Computed values

r2SCAN+rVV10 gives cubic GaSb(110) covered by hexagonal Mg(10-10) (remark: this method failed a lab check: work of separation) a work of separation of 0.997 J/m². r2SCAN+rVV10 predicts that monoclinic HfS3(001) covered by cubic ZnTe(110) has a work of separation of 0.217 J/m², a shortest distance across of 3.72 Å and an interface dipole of 0.0479 eV. r2SCAN+rVV10 gives hexagonal TaSi2(0001) covered by cubic Ir(111) a work of separation of 5.99 J/m², a shortest distance across of 2.35 Å and a contact potential of 1.34 eV. r2SCAN+rVV10 gives Im-3m W(110) on Ia-3 La2O3(110) (remark: this method failed a lab check: work of separation) a work of separation of 1.47 J/m². r2SCAN+rVV10 gives orthorhombic SrZrO3(010) covered by orthorhombic SiSe2(010) a work of separation of 0.376 J/m², a shortest distance across of 3.10 Å and an interface dipole of -0.714 eV. r2SCAN+rVV10 predicts that cubic Cu(110) covered by cubic ZrC(100), lattice match 3 has a work of separation of 2.41 J/m², a shortest distance across of 1.87 Å and a contact potential of -0.657 eV. r2SCAN+rVV10 predicts that Im-3m Li(100) on Fd-3m MgCu2(100), fit 4 has a work of separation of 1.91 J/m², a shortest distance across of 2.45 Å and a contact potential of -1.24 eV. r2SCAN+rVV10 gives hexagonal VB2(10-12) covered by cubic Na(100) a work of separation of 1.72 J/m², a shortest distance across of 2.68 Å and a contact potential of -2.46 eV. r2SCAN+rVV10 predicts that orthorhombic CaTiO3(010) covered by cubic Al(100) (remark: this method failed a lab check: work of separation) has a work of separation of 1.51 J/m². r2SCAN+rVV10 gives I4/mcm TiSb2(112) on P63/mmc Ru(0001) a work of separation of 3.16 J/m², a shortest distance across of 2.60 Å and a contact potential of -0.632 eV. r2SCAN+rVV10 predicts that hexagonal Ru(0001) covered by tetragonal Mo5Ge3(101) has a work of separation of 4.60 J/m², a shortest distance across of 2.50 Å and a contact potential of -0.506 eV. r2SCAN+rVV10 gives cubic YPtSb(110) covered by cubic RuSi(110) a work of separation of 3.04 J/m², a shortest distance across of 2.42 Å and an interface dipole of 1.80 eV. r2SCAN+rVV10 gives trigonal Ge2As2Te5(0001) covered by orthorhombic TlI(010) a work of separation of 0.304 J/m², a shortest distance across of 3.70 Å and an interface dipole of -0.0659 eV. r2SCAN+rVV10 predicts that cubic Rb2SnCl6(111) covered by cubic Ag(100), lattice match 4 (remark: this method failed a lab check: work of separation) has a work of separation of 0.587 J/m². r2SCAN+rVV10 gives hexagonal MoTe2(0001) covered by orthorhombic ThS2(001) a work of separation of 0.378 J/m², a shortest distance across of 3.32 Å and an interface dipole of 1.13 eV. r2SCAN+rVV10 predicts that a Ru(0001) coating on matlockite-structured LaOBr(001) (remark: this method failed a lab check: a work of adhesion's change between two substrates) has a work of separation of 0.550 J/m², a work of adhesion (at most twice the metal's surface energy) of 0.551 J/m² and a contact angle of 146 degrees. r2SCAN+rVV10 gives P-4m2 InGaSb2(100) [zincblende (110)] on Pm-3m TlBr(110) a work of separation of 0.314 J/m², a shortest distance across of 2.85 Å and an interface dipole of 0.457 eV. r2SCAN+rVV10 predicts that P63/mmc Mg(0001) on P63mc BeO(0001)A (remark: this method failed a lab check: work of separation) has a work of separation of 1.12 J/m². r2SCAN+rVV10 gives cubic ZnS(110) covered by orthorhombic W2C(010) (remark: this method failed a lab check: work of separation) a work of separation of 2.22 J/m². r2SCAN+rVV10 gives cubic ZrO2(111) covered by trigonal Hf2N2S(0001) a work of separation of 2.97 J/m², a shortest distance across of 2.09 Å and an interface dipole of -0.0738 eV. r2SCAN+rVV10 gives F-43m ZnS(110) on P21/c Bi2O3(010) a work of separation of 0.619 J/m², a shortest distance across of 1.97 Å and an interface dipole of 1.22 eV. r2SCAN+rVV10 predicts that trigonal CaMg2Bi2(10-11) covered by orthorhombic BaSiN2(010) has a work of separation of 0.780 J/m², a shortest distance across of 2.09 Å and an interface dipole of -3.06 eV. r2SCAN+rVV10 gives C2/c V2Se9(110) on P-4m2 InGaAs2(001) [zincblende (100)] a work of separation of 0.684 J/m², a shortest distance across of 2.49 Å and an interface dipole of 0.861 eV. r2SCAN+rVV10 gives Fm-3m Pd(100) on Ia-3 La2O3(110) (remark: this method failed a lab check: work of separation) a work of separation of 1.34 J/m². r2SCAN+rVV10 predicts that tetragonal SrS2(112) covered by hexagonal WC(10-10) (remark: this method failed a lab check: work of separation) has a work of separation of 1.43 J/m². r2SCAN+rVV10 predicts that cubic Si(100) covered by hexagonal GaN(11-20) has a work of separation of 2.19 J/m², a shortest distance across of 1.80 Å and an interface dipole of -0.801 eV. r2SCAN+rVV10 gives P4/nmm CuMnAs(100) on P63/mmc Co(0001) a work of separation of 2.92 J/m², a shortest distance across of 2.37 Å and a contact potential of -0.765 eV. r2SCAN+rVV10 gives monoclinic As2Se3(010) covered by hexagonal SrAs(10-10) a work of separation of 0.923 J/m², a shortest distance across of 2.40 Å and an interface dipole of -1.73 eV. r2SCAN+rVV10 predicts that tetragonal CdZnTe2(100) [zincblende (110)] covered by rhombohedral InSe(0001) has a work of separation of 0.172 J/m², a shortest distance across of 3.60 Å and an interface dipole of -0.00279 eV. r2SCAN+rVV10 gives cubic InSb(110) covered by tetragonal Sr3Ti2O7(001) a work of separation of 0.430 J/m², a shortest distance across of 2.09 Å and an interface dipole of -1.91 eV. r2SCAN+rVV10 gives orthorhombic Sr2Si(001) covered by orthorhombic Sr2Sn(001) a work of separation of 1.41 J/m², a shortest distance across of 3.20 Å and an interface dipole of 0.300 eV. r2SCAN+rVV10 predicts that TiO2(100) (P42/mnm) covered by rhombohedral RbLaS2(10-14) has a work of separation of 0.689 J/m², a shortest distance across of 2.34 Å and an interface dipole of -1.40 eV.